First-principles data

compound; symmetry; system; theory; result
Al7Cu2Pt5; Cmmm; (001) in-plane biaxial strain of -2.4%; DFT-r2SCAN; "maximum distance from Cu to its first-shell neighbors 2.824 Å; ε_⊥ (normal to the (001) plane) 3.619 %"
AlHg2CuSe4; Cm; uniaxially strained by -1% along [001]; DFT-r2SCAN; "maximum distance from Cu to its first-shell neighbors 2.570 Å; average Poisson strain 0.296 %"
ZnCu2GeSTe3; Cm; (001) in-plane biaxial strain of -1.2%; DFT-r2SCAN; "maximum distance from Cu to its first-shell neighbors 2.574 Å; ε_⊥ (normal to the (001) plane) 1.393 %"
CuAs2O6; P-1; -; HSE06+D3; maximum distance from Cu to its first-shell neighbors 1.994 Å
Al4Cu2Ir; Cmmm; at a pressure of 4.5 GPa; DFT-r2SCAN; "maximum distance from Cu to its first-shell neighbors 3.019 Å; relative volume change -2.802 %"
YSc3Pd8Cu4; Immm; -0.75% uniaxial strain along [001]; DFT-r2SCAN; "maximum distance from Cu to its first-shell neighbors 2.923 Å; average Poisson strain 0.249 %"
CoRh3Cu4Al8; Imm2; +0.75% biaxial strain in the (001) plane; DFT-r2SCAN; "maximum distance from Cu to its first-shell neighbors 2.904 Å; ε_⊥ (normal to the (001) plane) -0.382 %"
ε-Cu3Sn; Pmmn; +2.4% uniaxial strain along [010]; DFT-r2SCAN; "maximum distance from Cu to its first-shell neighbors 2.966 Å; average Poisson strain -0.808 %"
Nb13CuO33; C2/m; (100) in-plane biaxial strain of +3%; DFT-HSE06; "maximum distance from Cu to its first-shell neighbors 1.815 Å; ε_⊥ (normal to the (100) plane) -2.346 %"
C12H12Br4CuN2; P-1; (100) in-plane biaxial strain of +0.8%; r2SCAN+D3(BJ); maximum distance from Cu to its first-shell neighbors 2.455 Å